Simulation summary

Formula  Space group  Case  Functional  Remark  Result
Mg2Cd3SSe4  R3m  -0.75% biaxial strain in the (0001) plane  HSE06  -  calculated bandgap 2.0 eV
Au2GeS3  #9  -  PBEsol  -  modulus of rigidity (Hill average) 13.72 GPa; polycrystalline Young's modulus (Hill) 36.80 GPa; Hill-averaged Poisson ratio 0.342; polycrystalline longitudinal sound velocity 2.810 km s⁻¹; polycrystalline shear wave velocity 1.379 km s⁻¹
YIn4P5  #119  -  optB86b-vdW  doubtful: it includes the strain energy of another functional's geometry  formation energy from the elements -0.3 eV/atom
Ge2As2Te5  P-3m1  -  LDA  -  minimum optical phonon frequency ω_min at the Γ point (imaginary modes negative) -49.75 cm^-1